Computed values

Crystal	Space group	System	Theory	Workfunction [eV]
HT-PtTiGe(0 0 1)	Pnma	15.0 Å film	BEEF-vdW	4.5